Mg3Ga3N5 [R3m] by the Wannier-Mott model (on r2SCAN's masses and permittivity) -> Eb (Wannier-Mott) 0.070 eV, Wannier-Mott exciton radius 19.5 Å